First-principles data

Formula, System, Functional, Remark, Result
the reaction C2H6* → 2 CH3* on Si-terminated IrSi(011) (axes b < a < c), -, r²SCAN+rVV10//rev-vdW-DF2, the same calculation in rev-vdW-DF2 missed its lab check, reaction barrier measured from the adsorbed reactant 2.08 eV; transition-state energy referenced to the vapor-phase reactant 1.78 eV
RuO(Me-amd)* decomposition to RuO* and Me-amd* on Ru(0001), "Me-amd: N,N'-dimethylacetamidinate", optB88-vdW//rev-vdW-DF2, the same calculation in rev-vdW-DF2 missed its lab check, reaction barrier measured from the adsorbed reactant 0.42 eV
*SiHN(C(CH3)(NCH3))(CH3) → *SiN(C(CH3)(NCH3))(CH3) + *H on NiSi(111) (Ni/Si-term.), -, optB88-vdW//rev-vdW-DF2, the same calculation in rev-vdW-DF2 missed its lab check; the surface itself rearranges, reaction barrier measured from the adsorbed reactant 0.13 eV
reaction AlH2(iPr-amd)* → AlH(iPr-amd)* + H* on Al-terminated θ-CuAl2(001), "iPr-amd: N,N'-diisopropylacetamidinate", optB88-vdW//rev-vdW-DF2, the same calculation in rev-vdW-DF2 missed its lab check, reaction barrier measured from the adsorbed reactant 0.53 eV; transition-state energy referenced to the vapor-phase reactant -1.37 eV
the reaction CHC* → CH* + C* on Mo(110) precovered with 6.2 O per nm², 1.12 nm² cell, rev-vdW-DF2, this method missed its lab check on clean surfaces' barriers, reaction barrier measured from the adsorbed reactant 1.33 eV; difference in gas-referenced transition-state energy between the covered and clean surfaces (covered − clean) 0.71 eV
dissociation of adsorbed NH into adsorbed H and N on NH-covered Rh(111) (precoverage 6.0 nm⁻²), A = 1.01 nm², optB88-vdW//rev-vdW-DF2, "the same calculation in rev-vdW-DF2 missed its lab check on clean surfaces' barriers; the layer rearranges into a higher form than its reference, and a lower one may exist", reaction barrier measured from the adsorbed reactant 1.20 eV; reverse E_a relative to isolated adsorbed products 1.05 eV; difference in gas-referenced transition-state energy between the covered and clean surfaces (covered − clean) 0.66 eV
reaction cyclo[CCCHCHCH]* → CCHCHCHC* on Si/Ti-terminated C54-TiSi2(131) (axes a < b < c), -, rev-vdW-DF2, this method missed its lab check, reaction barrier measured from the adsorbed reactant 1.59 eV
elementary step Al(N(CH3)2)F2* → F* + Al(N(CH3)2)F* on the Al termination of RuAl(100), -, RPBE//rev-vdW-DF2, -, reaction barrier measured from the adsorbed reactant 1.12 eV; transition-state energy referenced to the vapor-phase reactant -0.82 eV
reaction Mo(N(CH3)2)4* → Mo(CH3NCH2)(N(CH3)2)3* + H* on Si-terminated tetragonal MoSi2(112), -, rev-vdW-DF2, this method missed its lab check, reaction barrier measured from the adsorbed reactant 1.23 eV; transition-state energy referenced to the vapor-phase reactant -0.47 eV
the reaction CHNH2* → CHNH* + H* on Co(0001), -, optB88-vdW//rev-vdW-DF2, the same calculation in rev-vdW-DF2 missed its lab check, reaction barrier measured from the adsorbed reactant 0.88 eV
the reaction Mo(NH3)(CO)3* → Mo(CO)3* + NH3* on Mo/N-terminated β-Mo2N(001), -, optB88-vdW//rev-vdW-DF2, the same calculation in rev-vdW-DF2 missed its lab check, reaction barrier measured from the adsorbed reactant 0.87 eV
CH2CCH2(ads) → CH2CCH(ads) + H(ads) on Si-terminated NiSi2(111), -, rev-vdW-DF2, this method missed its lab check, reaction barrier measured from the adsorbed reactant 1.59 eV; transition-state energy referenced to the vapor-phase reactant -0.45 eV
Al–ligand bond scission on Al-terminated Al3Ti(110) (Al(CH3CH(CH3)O)(C2H5)* → Al(C2H5)* + CH3CH(CH3)O*), -, optB88-vdW//rev-vdW-DF2, the same calculation in rev-vdW-DF2 missed its lab check; the saddle has no imaginary mode on a rigid slab, reaction barrier measured from the adsorbed reactant 0.53 eV
formation of 2 carbon adatoms from surface-bound C2 on the cobalt/silicon-terminated (100) facet of CoSi, -, rev-vdW-DF2, this method missed its lab check; the surface itself rearranges, reaction barrier measured from the adsorbed reactant 2.15 eV
SiClN(CH3)2(ads) → SiN(CH3)2(ads) + Cl(ads) on Si-terminated Mo3Si(110), -, RPBE//rev-vdW-DF2, -, reaction barrier measured from the adsorbed reactant 0.38 eV
reaction Ni(CH2CHCH2)(Cp)* → Ni(cyclo[CCHCHCHCH])(CH2CHCH2)* + H* on Ni-terminated δ-Ni2Si(100) (axes b < a < c), -, r²SCAN+rVV10//rev-vdW-DF2, "the same calculation in rev-vdW-DF2 missed its lab check; close to its periodic image, so may depend on the cell's size; the barrier may be too low, as DFT didn't follow the whole path", reaction barrier measured from the adsorbed reactant 1.39 eV; transition-state energy referenced to the vapor-phase reactant -2.17 eV
reaction Si2* → 2 Si* on Si-terminated TaSi2(10-12), -, r²SCAN+rVV10//rev-vdW-DF2, the same calculation in rev-vdW-DF2 missed its lab check; the surface itself rearranges; the saddle has no imaginary mode on a rigid slab, reaction barrier measured from the adsorbed reactant 0.83 eV
the reaction CH3CH(CH3)NCHCHNC(CH2)CH3* → CH3CH(CH3)NCHCHNC(CH)CH3* + H* on Al/Co-terminated CoAl(110), -, optB88-vdW//rev-vdW-DF2, the same calculation in rev-vdW-DF2 missed its lab check; the program warned about an electronic state, reaction barrier measured from the adsorbed reactant 0.28 eV; transition-state energy referenced to the vapor-phase reactant -3.49 eV
the reaction AlI4* → AlI3* + I* on Al/Sc-terminated Al3Sc(111), -, r²SCAN+rVV10//rev-vdW-DF2, the same calculation in rev-vdW-DF2 missed its lab check; further bonds break past the saddle, reaction barrier measured from the adsorbed reactant 0.22 eV
the reaction AlH(CH3)2Cl* → AlH(CH3)Cl* + CH3* on Al/Ni-terminated NiAl(110), -, r²SCAN+rVV10//rev-vdW-DF2, the same calculation in rev-vdW-DF2 missed its lab check; an earlier saddle may be higher, reaction barrier measured from the adsorbed reactant 0.26 eV
O2 dissociation (O2* → 2 O*) on Ir(111) with 1.9 preadsorbed CH2CHCH2 per nm², A = 1.03 nm², optB88-vdW//rev-vdW-DF2, the same calculation in rev-vdW-DF2 missed its lab check on clean surfaces' barriers, reaction barrier measured from the adsorbed reactant 0.06 eV; reverse E_a relative to isolated adsorbed products 2.26 eV; difference in gas-referenced transition-state energy between the covered and clean surfaces (covered − clean) -0.21 eV
hydrogen transfer from Si2H6* to the Sc/Si-terminated ScSi(010) surface (c < a < b axis convention) to give SiH3SiH2* and H*, -, rev-vdW-DF2, this method missed its lab check, reaction barrier measured from the adsorbed reactant 0.22 eV; transition-state energy referenced to the vapor-phase reactant -1.62 eV
reaction Ta(N(CH3)2)3(NH)* → Ta(HN(CH3)2)(N(CH3)2)2N* on N-terminated ε-TaN(10-11), -, RPBE//rev-vdW-DF2, -, reaction barrier measured from the adsorbed reactant 1.28 eV
HN(CH3)2(ads) → N(CH3)2(ads) + H(ads) on Si-terminated CoSi2(111), -, rev-vdW-DF2, this method missed its lab check, reaction barrier measured from the adsorbed reactant 0.92 eV; transition-state energy referenced to the vapor-phase reactant -0.32 eV